At the HISS level, an O vacancy with 2 N in place of 2 O beside it near the interface of amorphous HfO2 on amorphous In2O3 (5.4 Å into the a-HfO2 from interface 1) (remark: one site in one model; a metastable level in HSE06; a nearby site is lower; a lower state of another sort isn't counted; the same calculation in HSE06 missed its lab check) shows an Et − Ev (+1/0), a-In2O3 of 1.86 eV.